Calculated properties

At the rev-vdW-DF2 level, CH3C adsorbed on N/Ti-terminated TiN(100) shows a shortest bond from adsorbate C to surface N of 1.41 Å, a shortest bond from adsorbate C to surface Ti of 2.17 Å, a C-C bond length within the adsorbate of 1.51 Å and a longest C-H bond length within the adsorbate of 1.11 Å.
At the rev-vdW-DF2 on r²SCAN+rVV10 geometries level, one NO molecule in hydrogenated amorphous carbon (a-C:H, 36 at.% H, C96H54 cell) (site: one cell's bottleneck, ring: 21 C, center to nearest atom of undisturbed glass: 1.29 Å, shortest contact: O–H 2.07 Å) (remark: not checked against measurements; the glass is a bond-switching model; the search can miss sites where the gas takes an electron or reacts) shows a barrier to permeation (highest point of the easiest path through the glass, relative to the free gas) of 0.96 eV and a barrier to diffusion (highest point of the easiest path through the glass, relative to the lowest site) of 1.38 eV.
According to r²SCAN ΔSCF on HSE06 geometries, a Ga atom (bonded to 4 N at 1.94 to 1.96 Å; 6.2 Å into the GaN from the interface at the Ga face (0001) of GaN) in a stack of pseudomorphic Al0.5Ga0.5N/GaN(0001) (remark: atoms' shifts narrowly missed their lab check; one small model of the interface; the alloy is an ordered stand-in) has a core-level Ga 2p binding-energy shift (relative to the mean line inside the GaN) of 0.00 eV.
According to rev-vdW-DF2//r²SCAN+rVV10, trimethylaluminium adsorbed on a full inhibitor layer of aniline (bound by aniline → C6H6N* + ½ H2; 1.9 per nm²) on clean Ru(0001) surface (1.57 nm² of surface per supercell) (remark: not checked against measurements) has a molecular adsorption energy (negative if bound) of -1.31 eV.
According to PBE0-D3(BJ)//ωB97X-D3(BJ), gaseous ZnEt2(PMe3) (name: diethyl(trimethylphosphine)zinc) (remark: not checked against measurements; the ion is at best metastable; a dipole-bound anion wouldn't show in this basis) has an adiabatic electron affinity (the anion is in loosely held pieces) of -0.55 eV.
At the r²SCAN level, a Ge dopant on a Ga site (Ge_Ga) in CuAu-ordered GaAlAs2 (alloy with an ordered atomic arrangement) shows a Bader charge of the Ge atom (defect charge +1) of 0.56 e.
At the HSE06 on r²SCAN geometries level, an extra Zn atom in organosilicate glass (SiCOH), CH2 bridge fraction 25% (q = 0, cell-to-cell mean) (remark: not checked against measurements; the glass is a bond-switching model) shows a barrier to migrate 10 Å from its lowest site of 2.92 eV.
At the r²SCAN with HSE06 band edges level, a H dopant on a N site (H_N) in alpha-Si3N4 (lattice site of multiplicity 2 and Wyckoff letter a, bonded to 3 Si, bond lengths averaging 1.73 Å) (remark: a further charge may be stable) shows a highest stable charge of 2 e.
According to rev-vdW-DF2, an adlayer of OH on Mo(110) (1.12 nm² cell) has a mean formation energy per adsorbate (0.9 per nm², against H2O(g) and H2(g)) of -1.41 eV, a mean formation energy per adsorbate (2.7 per nm², against H2O(g) and H2(g)) of -1.42 eV, a mean formation energy per adsorbate (5.3 per nm², against H2O(g) and H2(g)) of -1.37 eV, a mean formation energy per adsorbate (8.0 per nm², against H2O(g) and H2(g)) of -1.33 eV, a mean formation energy per adsorbate (10.7 per nm², against H2O(g) and H2(g)) of -1.32 eV and a mean formation energy per adsorbate (14.3 per nm², against H2O(g) and H2(g)) of -1.21 eV.
At the r²SCAN level, interstitial As in diamond-cubic Ge [Fd-3m] (in the lowest form on its migration path) (remark: a rival form or path lies close; this method missed its lab check) shows a lowest principal value of the elastic dipole (positive if it expands the crystal) (charge 0) of 7.9 eV, a middle principal value of the elastic dipole (positive if it expands the crystal) (charge 0) of 10.8 eV and a highest principal value of the elastic dipole (positive if it expands the crystal) (charge 0) of 21.0 eV.
According to transition-state theory on rev-vdW-DF2//r²SCAN+rVV10, the reaction O-H* + MoCl5 → O-MoCl4* + HCl at a full inhibitor layer of 3-hexyne (bound by hexyne + H* → C6H11*; 2.5 per nm²), less one molecule per cell, on a-HfO2 slab with 6.7 surface OH per nm² (1.19 nm² supercell, gas pressure 10 Pa) (remark: not checked against measurements; from a constrained structure, not a true saddle; one patch of a glass that a learned potential made; the true top may be higher; with estimated vibrations) has a log10 of the net rate per site in s⁻¹, ignoring competing reactions (250 °C) of 4.1, a log10 of the net rate per site in s⁻¹, ignoring competing reactions (400 °C) of 4.1 and a log10 of the net rate per site in s⁻¹, ignoring competing reactions (550 °C) of 4.0.
According to optB88-vdW//rev-vdW-DF2, SiN(CH3)2(ads) → N(CH3)2(ads) + Si(ads) on Si-terminated CoSi2(111) (remark: not checked against measurements) has a reaction energy (each species adsorbed separately) of 0.04 eV.